{"compound": "FrAl(SO4)2", "space_group": "P-3", "method": "DFT-HSE06", "calculated energy gap [eV]": 7.39}
{"compound": "La-Rh-Pd-Ga compound LaRhPd2Ga4", "space_group": "R-3m", "method": "DFT-r2SCAN", "mean La Bader volume [Å³]": 23.8, "mean Rh Bader volume [Å³]": 16.7, "mean Pd Bader volume [Å³]": 19.9, "mean Ga Bader volume [Å³]": 15.6}
{"compound": "LaCuMgFeO6", "space_group": "Pc", "method": "r²SCAN+U", "C44 [GPa]": 59.0, "C55 [GPa]": 73.7, "C66 [GPa]": 47.7, "C15 [GPa]": -38.0, "C25 [GPa]": -14.1, "C35 [GPa]": -12.6}
{"compound": "Cr-Mn-Ru compound CrMn2Ru", "space_group": "P4/mmm", "method": "DFT-r2SCAN", "interband contribution to ε_2 at 3 eV": 24, "interband contribution to ε_2 at 5 eV": 11}